Tris(dimethylamino)silane adsorbed on a full inhibitor layer of (dimethylamino)trimethylsilane (bound by SiMe3(NMe2) + H* → SiC3H9* + C2H7N; 2.8 per nm²) on OH-terminated amorphous SiO2 (4.1 OH nm⁻²) (1.45 nm² cell) was studied in rev-vdW-DF2//r²SCAN+rVV10 (remark: not checked against measurements; one patch of a glass that a learned potential made; the slab has a lower form), where its molecular adsorption energy (negative if bound) equals -0.56 eV. Cu(111) with adsorbed OC(O)C(O)O was studied in r²SCAN+rVV10//rev-vdW-DF2 (remark: the same calculation in rev-vdW-DF2 missed its lab check), where its formation energy (against H2O(g), CH4(g) and H2(g)) equals 4.64 eV. the second intermediate in the aqueous cleavage of the Si-N bond of Si(NHSiH3)2(NH2)-NHSiH3 (a cluster model of silicon nitride) by H3PO4 (3 further explicit waters, etchant at 1 mol/L, associative path; at this point: adduct) was studied in ωB97M-V/SMD//B3LYP-D4, where its Si-N Wiberg bond order (bond to the leaving group) equals 0.43, its intrinsic atomic orbital charge on the central Si equals 1.73 e, its intrinsic atomic orbital charge on the leaving N equals -0.93 e and its Si-O Wiberg bond order (new bond) equals 0.66. The O atom (of those within 4 Å) whose 1s level changes most at an O vacancy holding one H (charge +1) in amorphous 2:1:3 indium-gallium-zinc oxide was studied in r²SCAN ΔSCF (remark: not checked against measurements; a learned potential made the glass), where its scatter (1σ) of the core-level O 1s binding-energy shift (over 6 sites) equals 0.50 eV. bulk GaAs (F-43m) in which S substitutes for 6.25% of the As (N_S = 1.4×10²¹ cm⁻³) (periodic array of neutral dopants, at the undoped r2SCAN lattice, no spin-orbit coupling) was studied in TASK on r²SCAN geometries (remark: not checked against measurements), where its dopant scattering potential for electrons (rms matrix element times cell volume, between states 1.11 Å⁻¹ apart and 0.41 eV from the band edge) equals 48 eV Å³. Within PBEsol ΔSCF on r²SCAN+rVV10 geometries, a surface Si atom (bonded to 4 N, and to N of the adsorbate; 1.7 Å below the adsorbate-free surface's top heavy atom) beside intact adsorbed HNMe2 on amorphous Si3N4 with 4.3 NH2 and 4.3 NH per nm² (coverage 0.86 per nm²) (remark: its lab check passed, but had no case like this; one small patch, and a learned potential made the glass; the surface is metastable, as it has a lower form) is found to have a core-level Si 2p3/2 binding energy (from the vacuum level of the adsorbate-free surface, calibrated to one measured line) of 105.28 eV and a core-level Si 2p3/2 binding-energy shift (relative to the substrate's own line) of 0.17 eV. The initial uptake of HfCl4 after the inhibitor butylphosphonic acid (100 Pa; a full layer wherever it stays) on clean Cu(111) surface versus an a-HfO2 surface with 6.7 OH groups per nm² (precursor at 10 Pa) was studied in transition-state theory on rev-vdW-DF2//r²SCAN+rVV10 (no better than guessing on published processes) (remark: this method missed its lab check on sticking probabilities; first steps on ideal surfaces, not a film's selectivity; one patch of a glass that a learned potential made; the limits are for a further step that takes 1 s or no time; this approach missed its lab check on selectivity; uptake on Cu(111) is rough; uptake on HfO2 may be too high), where its lower limit of log10 of the uptake rate on Cu(111) over that on HfO2 (150 °C) equals -19.5, its lower limit of log10 of the uptake rate on Cu(111) over that on HfO2 (250 °C) equals -18.6, its lower limit of log10 of the uptake rate on Cu(111) over that on HfO2 (350 °C) equals -17.7, its upper limit of log10 of the uptake rate on Cu(111) over that on HfO2 (150 °C) equals -13.0, its upper limit of log10 of the uptake rate on Cu(111) over that on HfO2 (250 °C) equals -10.8 and its upper limit of log10 of the uptake rate on Cu(111) over that on HfO2 (350 °C) equals -9.0. the aqueous conversion of [Bi(C6H5O7)(H2O)4] (capped trigonal prismatic, singlet, ligand bound by 1 alcohol O and 2 carboxyl O, protonated at carboxyl O) to [Bi(C6H5O7)(H2O)5] (dodecahedral, singlet, ligand bound by 1 alcohol O and 2 carboxyl O, protonated at carboxyl O) (balanced by liquid water; ligand, in any protonation state: citrate) was studied in ωB97M-V/SMD//B3LYP-D4 with 12 explicit outer waters and a learned potential's vibrations (remark: not checked against measurements; unsure by about 10 kJ/mol), where its standard Gibbs energy change at 25 °C equals 2.0 kJ/mol. Within r²SCAN+rVV10, Si2Cl6 on O-precovered Mo(110) (half monolayer, threefold hollows, 2×1 periodicity) (coverage 0.89 per nm², intact) (remark: not checked against measurements; at best metastable, as a reacted form is lower in r2SCAN+rVV10) is found to have an adsorption energy (negative if bound) of -0.80 eV. gaseous ZrCpCl⁻ (quartet, anion of: chloro(cyclopentadienyl)zirconium) was studied in B2GP-PLYP-D3(BJ)//ωB97X-D3(BJ) (remark: the doublet is spin-contaminated, so the true gap may differ much; a ground state's spin is unsure), where its electronic energy of the doublet relative to the quartet equals 0.06 eV. Within B2GP-PLYP-D3(BJ)//ωB97X-D3(BJ), gaseous CHI (name: iodomethylene) (remark: not checked against measurements; a ground state's spin is unsure) is found to have a vertical electron affinity of 1.46 eV and an adiabatic electron affinity of 1.72 eV. The ligand transfer F* + BCl3 → Cl* + BFCl2, which hands Cl to the added Al atom (originally bonded to 5 F) on α-AlF3(01-12) with one extra AlF3 formula unit (1.92 nm² cell) was studied in r²SCAN+rVV10 (remark: this method missed its lab check on barriers; a higher saddle may lie on the way; much of the barrier may be the way back from a partly reacted state; the barrier may be largely the molecule's release from another site), where its activation barrier (from the adsorbed state) equals 1.22 eV, its transition-state energy (relative to the separated reactants) equals 0.16 eV, its reverse barrier (from the adsorbed products) equals 0.89 eV and its overall barrier (largest rise from any state to a later one, desorption included) equals 1.22 eV. interstitial N inside the layer in free-standing monolayer ZrNCl (β) was studied in r²SCAN+rVV10 + spin-orbit coupling (remark: one charge is never the lowest in HSE06 (negative U); such values missed their lab check), where its transition level above valence band (+1/0) equals 0.86 eV, its transition level below conduction band (+1/0) equals 1.34 eV, its transition level relative to the vacuum level (+1/0) equals -6.09 eV, its transition level above valence band (0/-1) equals 1.07 eV, its transition level below conduction band (0/-1) equals 1.12 eV and its transition level relative to the vacuum level (0/-1) equals -5.88 eV. A Sb_{Hf} center in ordered Hf0.5Zr0.5O2 in Pc, no. 7 (polar orthorhombic phase, Hf and Zr in alternate (001) planes, charge +1, atom: Zr with 7 O at 2.02 to 2.32 Å, 3.5 Å from the defect) was studied in r2SCAN, where its Bader charge of Zr (ground state) equals 2.68 e and its change in the Bader charge of Zr (from the perfect crystal) equals 0.01 e. Within LDA on PBEsol geometries, Nb randomly substituted for Al in niobium trialuminide in I4/mmm, no. 139 (D022 structure, 12.0 per 100 lattice sites, or 16% of the Al sites) is found to have a density of states at the Fermi level of 0.42 states/(eV atom). Within LAK on r²SCAN geometries, an In atom (bonded to 6 O at 2.04 to 2.44 Å) in low-density a-InGaZnO4 (ρ = 5.24 g/cm³) (defect-free, quenched sample 4) (remark: such values missed their lab check, which had only other elements; a learned potential made the glass; the sign means little, as η is near 1) is found to have a quadrupole coupling C_Q of ¹¹⁵In of 333 MHz. Within r²SCAN + transition-state theory with r²SCAN vibrations, ScAl intermetallic in Pm-3m, no. 221 (stoichiometric crystal) (remark: this method missed its lab check on diffusion in compounds; a lower path may exist) is found to have a Arrhenius activation energy at 300 °C of the net-transport (not tracer) diffusivity of whole formula units of 2.97 eV, a log10 of the net-transport (not tracer) diffusivity of whole formula units in cm²/s at 100 °C of -39.3, a log10 of the net-transport (not tracer) diffusivity of whole formula units in cm²/s at 300 °C of -25.4, a log10 of the net-transport (not tracer) diffusivity of whole formula units in cm²/s at 400 °C of -21.5, a prefactor of the net-transport (not tracer) diffusivity of whole formula units of 6 cm²/s and an activation volume of the net-transport (not tracer) diffusivity of whole formula units of 1.16 atomic volumes. Within RPBE//rev-vdW-DF2, the surface reaction MoO(NH2)Cl3(ads) → MoO(HCl)(NH)Cl2(ads) on Mo/N-terminated β-Mo2N(001) (remark: only an estimate, as no saddle converged) is found to have an activation barrier from the adsorbed reactant of 1.45 eV. Within RPBE//r²SCAN+rVV10, the reaction ZrI* + F* + SiI4(g) → ZrI2* + SiFI3(g) at a top Zr atom (originally bonded to 6 F) on ZrF4(100) in the β phase (1.54 nm² cell) (remark: not checked against measurements) is found to have a reaction energy of the ligand's uptake of 0.54 eV. The reaction C4H9S* + H2O → BuSH + OH* at a full inhibitor layer of butanethiol (bound by BuSH + OH* → C4H9S* + H2O; 2.7 per nm²) on OH-terminated amorphous TiO2 (4.1 OH nm⁻²) (1.46 nm² cell, gas at 10 Pa) was studied in transition-state theory on ωB97M-V//r²SCAN+rVV10 (remark: r2SCAN+rVV10 missed its lab check on layers' densities and losses; one patch of a glass that a learned potential made; the loss may only thin the layer), where its log10 of the net rate per site in s⁻¹, ignoring competing reactions (150 °C) equals 2.7, its log10 of the net rate per site in s⁻¹, ignoring competing reactions (250 °C) equals 2.4, its log10 of the net rate per site in s⁻¹, ignoring competing reactions (350 °C) equals 2.2 and its log10 of the net rate per site in s⁻¹, ignoring competing reactions (450 °C) equals 2.1. the gas-phase reaction MoOF → MoO + F was studied in a collision-limit estimate on r²SCAN-D4//PBE0-D3(BJ) with Lindemann falloff (remark: not checked against measurements), where its log10 of an upper bound on the rate constant in s⁻¹ (300 °C, in 100 Pa of N2) equals -43.1. Within transition-state theory on r²SCAN+rVV10, bis(ethylcyclopentadienyl)ruthenium adsorbed on a full inhibitor layer of acetylacetone (enol) (bound by Hacac + OH* → C5H7O2* + H2O; 3.1 per nm²), less one molecule per cell, on OH-terminated amorphous Ta2O5 (4.7 OH nm⁻²) (1.27 nm² cell) (remark: not checked against measurements; one patch of a glass that a learned potential made; the slab has a lower form; with estimated vibrations) is found to have a Arrhenius activation energy of molecular desorption (250 °C) of 1.01 eV, a log10 of the prefactor of molecular desorption in s⁻¹ (250 °C) of 18.2, a log10 of the rate constant of molecular desorption in s⁻¹ (150 °C) of 6.2, a log10 of the rate constant of molecular desorption in s⁻¹ (250 °C) of 8.6 and a log10 of the rate constant of molecular desorption in s⁻¹ (350 °C) of 10.1. Within HSE06 on r²SCAN geometries, an O atom (bonded to 4 In at 2.18 to 2.34 Å) in In2O3 with an amorphous structure (defect-free, quenched sample 3) (remark: such values missed their lab check; a learned potential made the glass) is found to have a quadrupole coupling C_Q of ¹⁷O of 2.14 MHz. Within r2SCAN, a hole-induced peroxide defect (self-trapped holes, net charge +2) in amorphous In-Ga-Zn oxide of atomic ratio In:Ga:Zn = 1:2:1 (on atoms within a few Å of an O site at the top of the valence band, originally bonded to Ga at 1.78 Å, Zn at 1.96 Å, In at 2.02 Å) (remark: a learned potential made the glass; not checked against measurements, and a related check on crystals missed; a single hole may be bound too weakly; one site in one model; includes a lasting rearrangement of the glass) is found to have a transition level below conduction band (+2/+1) of 1.22 eV and a transition level above valence band (+2/+1) of 0.41 eV.